Calculated properties

When the L12 Al3Sc(111) / 8.1 Cl atoms per nm² / L12 Al3Sc(111) junction (listed from the bottom up, close-packed rows parallel, the two leads twinned) is calculated with r2SCAN (remark: this method missed its lab check; an idealized interface; the parted faces rebuild; a lower structure may exist), the work of separation for the easiest cleavage plane is 0.26 J m⁻². We ran rev-vdW-DF2 on the loss of one H atom from adsorbed CHCHC to the Rh(111) surface, leaving CCHC* and H*, at a CN precoverage of 2.0 per nm² (surface cell area 1.01 nm²) (remark: not checked against measurements) and found that its reaction energy at infinite separation of the adsorbed species is 0.35 eV. When interstitial Cl (Clᵢ) diffusion in cubic ZrN in Fm-3m (at rest Cl takes a site of N and pushes that atom out, under 1 bar of Cl2, as if the solution stayed dilute and no compound formed) is calculated with r²SCAN + harmonic transition-state theory (remark: not checked against measurements; the small cell strains the interstitial, raising its energy; the small cell strains the saddle, raising its energy), the log₁₀ of the permeability Φ (atoms m⁻¹ s⁻¹) at 100 °C is -99.2, the log₁₀ of the permeability Φ (atoms m⁻¹ s⁻¹) at 400 °C is -47.2 and the log₁₀ of the permeability Φ (atoms m⁻¹ s⁻¹) at 800 °C is -23.1. We ran harmonic transition-state theory on r²SCAN+rVV10//rev-vdW-DF2 on the reaction cyclo[CH(SiH2)CHCHCHCH]* → (Cp)* + SiH2* on Si-terminated ZrSi2(021) (axes c < a < b) (remark: the same calculation in rev-vdW-DF2 missed its lab check on barriers) and found that its decadic logarithm of the forward rate coefficient in s⁻¹ at 200 °C is 5.3, its decadic logarithm of the forward rate coefficient in s⁻¹ at 300 °C is 6.8, its decadic logarithm of the forward rate coefficient in s⁻¹ at 400 °C is 7.8 and its log10 of the reverse rate constant in s⁻¹ at 300 °C, per site at unit coverages is 3.8. We ran ωB97M-V/SMD//B3LYP-D4 on the wet-etch step in which aqueous F⁻ breaks the Zr-O bond of the ZrO₂ cluster model ZrF₃-OZr(OH)₃ (plus 3 explicit H2O, etchant conc. 1 M, route beginning with attachment of the incoming group to the metal) (remark: this method missed its lab check; includes the metal's uptake of water; the metal may hold too few waters; forms with a further bridge, which can be much lower, were left out) and found that its free energy of the pre-reaction complex with respect to the isolated reactants at 25 °C is -76.7 kJ mol⁻¹, its free energy of the Zr–F bond-forming transition state TS1 relative to the isolated reactants at 25 °C is -58.2 kJ mol⁻¹, its Gibbs free energy of the intermediate (bond intact, new non-water ligand on the metal) relative to the separated reactants at 25 °C is -144.7 kJ mol⁻¹, its Gibbs free energy change ΔG on going from the separated reactants to the second TS (Zr–O scission) at 25 °C is -75.5 kJ mol⁻¹ and its Gibbs free energy of the product complex relative to the separated reactants at 25 °C is -98.5 kJ mol⁻¹. We ran HSE06 on r²SCAN+rVV10 geometries on P42/nmc tetragonal Hf₀.₅Zr₀.₅O₂, Y on 6.25% of cation sites, compensating O vacancies on 1.56% of O sites (εxx = εyy = -3% referred to the polar phase's (001) plane, this phase's own lowest-energy orientation, one SQS realization, Hf₁₅Zr₁₅Y₂O₆₃) (remark: not checked against measurements) and found that its highest occupied electronic level measured from that of the polar Pca2_1 film, with energies lined up at the anions is -0.04 eV and its CBM position referenced to the CBM of the polar Pca21 film, using anion alignment is 0.73 eV. When the fourth transition state in the aqueous cleavage of the Ga-O bond of Ga(OH)2(H2O)-OSi(OH)3 (a cluster model of a silicate of Ga) by HF2⁻ (3 further explicit waters, etchant at 1 mol/L, a path on which the metal first binds the new group; at this point: Ga-O breaks) is calculated with B3LYP-D4/C-PCM, the gallium–oxygen separation along the bond to the leaving group is 3.122 Å and the magnitude of the imaginary vibrational frequency is 37 1/cm. When a free-standing (100) film of 6 cation layers cut from θ (C2/m) Al2O3 (indexed on a 11.8 × 2.9 × 5.6 Å cell, 2×1 cell, with 1 × (O added as a peroxide) on each face per 33 Å² cell) is calculated with r²SCAN+rVV10 (remark: the same calculation in HSE06 missed its lab check; the k-mesh can miss a band edge), the ionization energy (IE) from the bulk VBM to the mean vacuum level of the two faces is 7.38 eV. We ran PBEsol on yttrium- and titanium-doped Pca2_1 Hf₀.₅Zr₀.₅O₂ with the two dopants on 6.25% and 3.12% of the cation sites respectively and 1.56% of the O sites vacant for charge compensation (zero stress, single Zr₁₅Hf₁₄Y₂TiO₆₃ SQS, single domain, axis 1 ∥ long axis, axis 3 ∥ P (fluorite reference)) (remark: not checked against measurements) and found that its stiffness tensor element c11 is 355 GPa, its stiffness tensor element c22 is 372 GPa, its stiffness tensor element c33 is 373 GPa, its stiffness tensor element c23 is 128 GPa, its stiffness tensor element c13 is 116 GPa and its stiffness tensor element c12 is 144 GPa. We ran RPBE at r²SCAN's lattice on C on Si's site next to Ge on Si's site in beta-Si3N4 in P63/m (charge -2, C1 symmetry, local vibrational mode: the 2nd highest of 2 found about its light atoms, mostly of atoms other than the defect's C, in a phonon gap) (remark: its lab check passed, but had no case like this; further local modes may be missing; may lie within the host's longitudinal optical band) and found that its harmonic vibrational frequency is 756 1/cm. When Pt on Si's site next to interstitial O in diamond cubic Si in Fd-3m (charge 0, Cs symmetry) is calculated with r2SCAN, the mean bond length d_O–Si from the defect O to its 2 nearest Si atoms (64-atom host supercell, 1×1×1 k-mesh) is 1.626 Å and the total spin moment m_spin is 0 Bohr magnetons. When gaseous Ta(OMe) (name: methoxotantalum) is calculated with ωB97M-V//ωB97X-D3(BJ) (remark: a ground state's spin is unsure), the cation energy change on optimisation from the neutral molecule's geometry is -0.08 eV.